DFT results

## Sc5Zr4N10 [C2/m]
r²SCAN results
ε_1 at 633 nm: 8.8
imaginary part of the dielectric function at 633 nm: 1.5